Formula & Space group & Theory & Conduction-band effective mass [m_e] \\
\hline
monoclinic Y₃In₃AlGaN₈ & No. 8 & GGA-PBE & 0.12 \\